First-principles data

1. Ca$_4$As$_2$Se(100) surface (space group I-42d): DFT (r2SCAN) surface energy 0.68 J m-2
2. ordered CsSe$_{0.5}$S$_{0.5}$(11-20) surface (space group P31m): DFT (r2SCAN) (remark: may be polar) surface energy 0.27 J m-2
3. Al$_7$Ti$_8$SbN$_{16}$(011) surface (space group P-1): DFT (r2SCAN) surface energy 0.85 J m-2
4. La$_9$Al$_5$S$_{21}$(0001) surface (space group R3): DFT (r2SCAN) surface energy 0.75 J m-2